Simulation summary

Formula	Space group	Method	m_e* [m0]
orthorhombic BST50	Amm2, no. 38	DFT (PBE)	0.60